An O atom (bonded to 3 Ga; 2.53 Å from the defect) at an O vacancy holding one H (charge +1; as H on metal; the missing O was bonded to 3 Ga; nearest metals Ga at 1.8 Å, Ga at 1.9 Å, Ga at 2.4 Å, Ga at 3.3 Å and Ga at 3.6 Å) in amorphous-phase Ga$_2$O$_3$ was studied in LAK on r2SCAN geometries (remark: such values missed their lab check; a learned potential made the glass), where its ¹⁷O NMR quadrupolar coupling parameter C_Q equals 6.15 MHz. The reaction O-H* + Ti(NMe2)4 → O-Ti(NMe2)3* + HNMe2 (Ti(NMe2)4 = tetrakis(dimethylamido)titanium) on methylated a-SiO$_2$ (SiOCH model) with 2.8 Si-CH$_3$ and 1.4 OH per nm² (1.45 nm² surface unit cell, gas-phase pressure of 10 Pa) was studied in transition-state theory on HSE06-D3(BJ)//r2SCAN+rVV10 (remark: r2SCAN+rVV10 missed its lab check on sticking probabilities; an upper limit; no saddle was found; one patch of a glass that a learned potential made; the slab may have a lower form), where its log10 of the net rate per site in s⁻¹ at 150 °C, for this reaction in the absence of competing ones equals 4.2, its log10 of the net rate per site in s⁻¹ at 250 °C, for this reaction in the absence of competing ones equals 4.2, its log10 of the net rate per site in s⁻¹ at 350 °C, for this reaction in the absence of competing ones equals 4.1 and its log10 of the net rate per site in s⁻¹ at 450 °C, for this reaction in the absence of competing ones equals 4.1. Within G₀W₀@r2SCAN + r2SCAN relaxation energies, a $\mathrm{Ni_{Ge}}$ center in zinc-blende GeSi [F$\bar{4}$3m, no. 216] (remark: less sure for a partly filled d or f shell; not converged with the cell's size; not checked against measurements) is found to have an ε(-1/0) − E$_v$ of 0.56 eV. the gas-phase ion-pair formation e⁻ + GeMe(OMe)3 → GeMe(OMe)2⁺ + OCH3⁻ + e⁻ was studied in r2SCAN-D4//ωB97X-D3(BJ) (remark: not checked against measurements), where its thermochemical onset at 0 K equals 8.93 eV. gaseous LuI3 (name: lutetium triiodide) was studied in r2SCAN-D4//ωB97X-D3(BJ) (remark: not checked against measurements), where its VIE equals 8.98 eV, its adiabatic ionization potential equals 9.00 eV and its EA_adiab equals 1.81 eV. Within HSE06 at r2SCAN's lattice, a nearest-neighbor $\mathrm{B_{Si}}$–$\mathrm{O_{N}}$ pair in β-silicon nitride (charge 0, Cs symmetry, local vibrational mode: the only one, mainly a stretch of N-B) (remark: may lie within the host's longitudinal optical band) is found to have a harmonic frequency of 1179 cm-1. The step edge parallel to [1$\bar{1}$1] between (110) terraces of MoSi$_2$ (molybdenum disilicide) (C11b structure, unreconstructed, one layer high, from the vicinal (4 3 -1) surface with terraces 13.7 Å wide, second lowest-energy edge termination in PBEsol at midway chemical potentials, whose least coordinated atom is Si with 5 neighbours, with 1 more Si atom per period than the crystal and its terraces would have, mean over the Si atoms with 8 neighbours within 3.13 Å) was studied in PBEsol, where its outward relaxation perpendicular to the vicinal surface relative to the bulk-terminated position equals -0.04 angstrom and its average relative bond-length change Δd/d$_{bulk}$ equals -0.3 %. Within r2SCAN+rVV10, a shorted capacitor of polar (Pca21) Hf0.5Zr0.5O2 (001) between Ir(110) electrodes (8 cation planes thick, ordered alloy, fcc Ir strained to fit the film, abrupt single-domain model, polarization counted from cubic fluorite, at the interface that the polarization points away from) (remark: not checked against measurements) is found to have an interface distance d from the film's terminal cations to the electrode's first atomic layer of 2.86 angstrom, a first-layer buckling of the electrode of 0.22 angstrom, a Bader charge per unit area of the electrode half nearer the interface of 1.24 e/nm², an average Bader charge per O atom in the film's outermost O layer of -1.13 e and a maximum height of the film's O atoms above its outermost cation plane of 1.46 angstrom. The reaction Ru(dmbd)(CO)2* + H2 → RuH(CO)2(dmbd·H)* (and then RuC8H12O2 leaves to the gas) on Ru(dmbd)(CO)$_2$* on a-HfO$_2$ (6.7 OH per nm²), formed via Ru(dmbd)(CO)$_3$ → Ru(dmbd)(CO)$_2$* + CO (1.19 nm² periodic slab model) was studied in r2SCAN+rVV10 (remark: not checked against measurements; one patch of a glass that a learned potential made; the precursor's own reaction is doubtful; the saddle may be that of another motion), where its E$_{TS}$ − E$_{IS}$, with the adsorbed state as initial state (IS) equals 0.96 eV and its E$_{TS}$ − E(separated reactants) equals 0.88 eV. Within DD-PBE0, a single N-for-O substitution in amorphous-phase InGaZnO$_4$ (Fermi level at the conduction band edge, reference states ½N$_2$ and ½O$_2$, oxygen site with original nearest neighbors Ga (1.83 Å) and Zn (1.93, 1.96 Å)) (remark: a learned potential made the glass; not checked against measurements, and a related check on crystals missed; one site in one model; includes a lasting rearrangement of the glass) is found to have a defect formation energy E^f[X^q] for q = +1 of 6.26 eV. MoO2Cl2 adsorbed on a full inhibitor layer of 1-hexyne (bound by BuCCH → C6H9* + ½ H2; 5.6 per nm²), less one molecule per cell, on clean TiN (100) facet (1.78 nm² periodic slab model) was studied in optB88-vdW//r2SCAN+rVV10 (remark: not checked against measurements; it binds more strongly between the inhibitors), where its adsorption energy for molecular (undissociated) adsorption, negative if favorable equals -0.78 eV. A vanadium substitutional in alpha-germanium (1 × 10^20 defects per cm^3, each with charge -1 and 2 unpaired electrons, no phonon scattering by free carriers) was studied in PBEsol (partly with r2SCAN force constants) + T-matrix and Boltzmann transport (remark: the same calculation in r2SCAN missed its lab check on dopants that give free carriers; leaves out scattering by the defect's spin or reorientation; from a small supercell, whose images affect the defect strongly; the host's gap nearly or wholly closes in this functional), where its average phonon-defect relaxation rate 1/τ at 0.5 THz, force-constant change only equals 0.13 ns⁻¹, its average phonon-defect relaxation rate 1/τ at 1 THz, force-constant change only equals 3.0 ns⁻¹, its average phonon-defect relaxation rate 1/τ at 1.5 THz, force-constant change only equals 61 ns⁻¹, its average phonon-defect relaxation rate 1/τ at 2 THz, force-constant change only equals 120 ns⁻¹, its average phonon-defect relaxation rate 1/τ at 3 THz, force-constant change only equals 65 ns⁻¹ and its average phonon-defect relaxation rate 1/τ at 4 THz, force-constant change only equals 5.0 ns⁻¹. Within r2SCAN, Al solute atom at the [001] symmetric tilt Σ5 (310) grain boundary in face-centred cubic Rh (on a Rh site at a distance of 1.8 Å from the grain boundary plane, 1 solute atom per 0.91 nm² of boundary) (remark: this method missed its lab check) is found to have a dopant or impurity segregation energy, bulk Rh substitutional site as zero (negative if trapped) of -0.15 eV. the reaction WCl$_3$Br$_2$(g) + e⁻ → WCl$_2$Br$_2$⁺(g) + Cl(g) + 2e⁻ was studied in B2GP-PLYP-D3(BJ)//ωB97X-D3(BJ) (remark: not checked against measurements), where its thermochemical onset at 0 K equals 10.62 eV. A nearest-neighbor $\mathrm{H_{i}}$–$\mathrm{H_{i}}$ pair in monoclinic HfZrO$_4$ (HZO) [Pc, no. 7] (polar orthorhombic phase, Hf and Zr in alternate (001) planes, charge -1, spin 1/2, about C1 symmetry, nucleus: Zr with 1 H at 2.10 Å and 7 O at 2.10 to 2.37 Å, with the most spin) was studied in DD-PBE0 on HSE06 geometries (remark: hardly checked against measurements for such a metal; this charge is never the stable one; the orbital term is left out, and may be large; the isotropic part lacks core polarization), where its axial hyperfine parameter b of ⁹¹Zr (defined by A∥ = a + 2b) equals -8.42 MHz. Within rev-vdW-DF2, Ru(C6H6)(chd) adsorbed on Ru(0001) precovered with 10.1 H per nm² (1.59 nm² cell, chd: 1,3-cyclohexadiene) (remark: this method missed its lab check on clean surfaces; the search may have missed a lower arrangement of the layer) is found to have an E$_{ad}$ (negative = bound) of -1.45 eV and a change in adsorbate binding energy from the clean surface (positive = weakened, negative = strengthened) of 0.31 eV. Within rev-vdW-DF2, HCOOH adsorbed on W(110) (remark: this method missed its lab check on binding energies) is found to have a harmonic-oscillator adsorption free energy at 10 Pa, 200 °C of -0.46 eV, a harmonic-oscillator adsorption free energy at 10 Pa, 300 °C of -0.18 eV and a harmonic-oscillator adsorption free energy at 10 Pa, 400 °C of 0.09 eV. Within rev-vdW-DF2//r2SCAN+rVV10, Mo(CO)6 adsorbed on a full inhibitor layer of (dimethylamino)dimethyl(octyl)silane (bound by SiMe2(nOct)(NMe2) + H* → SiC10H23* + C2H7N; 2.7 per nm²) on amorphous Al2O3 with 7.2 OH per nm² (1.11 nm² cell) (remark: not checked against measurements; one patch of a glass that a learned potential made; the slab has a lower form) is found to have an adsorption energy for molecular (undissociated) adsorption, negative if favorable of -0.71 eV. Ga-La co-doped wurtzite AlN with 12.5% Ga and 12.5% La on the cation sites (zero stress, one Al$_{36}$Ga$_6$La$_6$N$_{48}$ special quasirandom structure (SQS), single-domain) was studied in HSE06 (remark: not checked against measurements), where its piezoelectric modulus e$_{33}$ equals 1.45 C m⁻², its piezoelectric modulus e$_{31}$ equals -0.52 C m⁻², its piezoelectric modulus e$_{15}$ equals -0.53 C m⁻² and its clamped-film piezoelectric coefficient e$_{31}$,f equals -1.03 C m⁻². adsorbed Al(N(CH$_3$)$_2$)Cl on Al$_3$Ti(110) with Al termination was studied in rev-vdW-DF2, where its Bader net charge Q$_{ads}$ equals -0.63 e, its Δφ on adsorption at 1.4 nm² per adsorbate equals -0.09 eV and its highest adsorbate normal-mode frequency (harmonic approximation) equals 2981 cm-1. A nearest-neighbor $\mathrm{S_{Si}}$–$\mathrm{V_{Si}}$ pair in diamond cubic silicon (charge -1, spin 1/2, about Cs symmetry, nucleus: Si with 4 Si at 2.36 to 2.37 Å, 4.06 Å from the atom with the most spin, mean of 2 alike) was studied in HSE06 (remark: sensitive to the k-mesh; rough, as it's sensitive to the k-mesh; the isotropic part lacks core polarization), where its A$_{iso}$(²⁹Si) equals -16.8 MHz and its ²⁹Si anisotropic HFCC A$_{aniso}$ (A∥ = A$_{iso}$ + 2A_aniso) equals -2.16 MHz. a wurtzite Al$_{0.67}$Sc$_{0.33}$N(0001) film sandwiched between Ti-terminated TiN(111) electrodes under short-circuit conditions (8 cation planes thick, ordered alloy with zigzag chains of the rarer cation, rock-salt TiN strained to fit the film, abrupt single-domain model, with 2/3 N added for each outermost cation at its top interface, polarized toward the top interface) was studied in r2SCAN+rVV10 (remark: not checked against measurements; the electrode is strained by up to 5.6%; includes any change in the interface's reconstruction), where its formation energy with respect to the stoichiometric interface and N$_2$ at 0 K, without corrections equals -2.84 eV per N added. Within ωB97X-D3(BJ), gaseous SeCl(NMe2) (name: chloro(dimethylamido)selenium) is found to have a net atomic charge of selenium in the Hirshfeld scheme of 0.17 e, a net atomic charge of chlorine in the Hirshfeld scheme of -0.17 e and a dimethylamido ligand charge (Hirshfeld) of -0.01 e. An F atom (in F5Mo; bonded to Mo) of the adsorbed product of the step MoF6 → MoF5* + F* on bare Co(0001) (coverage 1.19 per nm²) was studied in r2SCAN ΔSCF on r2SCAN+rVV10 geometries (remark: not checked against measurements; the product may have lower forms), where its F 1s CLS vs. Mo-bonded F in gas-phase MoF$_6$ (WF of the adsorbate-free surface added) equals -5.00 eV, its ΔBE_initial(F 1s) vs. F bonded to Mo in MoF$_6$(g), with Φ of the adsorbate-free surface added equals -2.32 eV and its final-state term of ΔBE(F 1s) vs. F bonded to Mo in gas-phase MoF$_6$, after adding the work function Φ of the adsorbate-free surface equals -2.68 eV.